Computed values

At the r²SCAN level, AlAs (aluminum arsenide) (pressurized to 1.5 GPa) shows a m_h* (harmonic average over directions) of 0.272 m₀. According to LDA, KI (space group Pm-3m) has a m_h* (harmonic average over directions) of 0.671 m₀.